With r²SCAN, we obtain for an O atom (bonded to 2 In, 1 Ga and 1 Zn; 3.93 Å from the defect) at an O vacancy (charge 0; the missing O was bonded to 1 In and 2 Ga; nearest metals Ga at 1.6 Å, Ga at 1.8 Å, In at 2.3 Å, Zn at 2.9 Å and Zn at 3.0 Å) in InGaZnO4 (amorphous) (remark: not checked against measurements; a learned potential made the glass; with the core hole its sign may differ) an O 1s binding energy shift in the initial-state approximation, relative to the O mean in the pristine film of 0.05 eV and a change in the atom's initial-state O 1s binding energy on introducing the defect of 0.04 eV.